Within HSE06 hybrid DFT, the Te 3d5/2 core level of ZnTe (F-43m) is found to have a binding energy from the valence band top of 569.13 eV.

Within HSE06 hybrid DFT, the zirconium 3d5/2 core state in PbZrO3 (Pbam) is found to have a binding energy from the valence band top of 178.40 eV.